Computed values

Q: What does DFT-r2SCAN give for Al3InN6Sc2 (space group Pm)?
A: The average volume per atom is 10.0 A^3/atom.

Task: estimate the DFT-PBEsol result for Hf2RhZr3 (space group R-3m) (lattice fixed to that of Hf2Ti3Rh).
Answer: room-temperature resistivity 58.1 micro-ohm cm